DFT results

gas-phase reaction Ru(dmae)2 → Ru(dmae) + dmae, dmae: 2-dimethylaminoethoxo / ωB97M(2)//PBE0-D3(BJ) (remark: not checked against measurements; a ground state's spin is unsure) / bond dissociation enthalpy (BDE) at 298 K 519.0 kJ/mol
NH2/H-terminated GaN(10-10) (one NH2 on each top-layer Ga, one H on each top-layer N), N atom (in C6H6N; bonded to H and C, and to Ga of the surface; accepting an H bond from N, donating an H bond to N) of the adsorbed product of the step NH2* + aniline → NHPh* + NH3, coverage 1.01 per nm² / r²SCAN on r²SCAN+rVV10 geometries (remark: the product may have lower forms) / Q_Bader of N (ground state) -1.41 e / Bader charge on core-ionised N, counting the hole's positive charge -1.29 e / change in adsorbate Bader electron population from the ground state to the core-hole state (overestimates electron transfer) 0.28
ligand substitution [Pd(H2O)4]²⁺ + C2H8N2 ⇄ [Pd(C2H8N2)(H2O)2]²⁺ + 2 H2O in aqueous medium, ligand, in any protonation state: ethylenediamine / r²SCAN-D4/SMD//B3LYP-D4 with 12 explicit outer waters (remark: the same calculation in ωB97M-V/SMD missed its lab check; the method's mean absolute error on like measurements is 1.9 log units; a structure keeps a stray imaginary mode) / log stability constant (log₁₀ K) at 25 °C 23.7
gaseous CuCl(N2), name: chloro(dinitrogen)copper / ωB97M-V//ωB97X-D3(BJ) / positive-ion energy change on relaxing from the neutral's geometry -0.03 eV / energy change on structural relaxation of the anion after vertical electron attachment -0.36 eV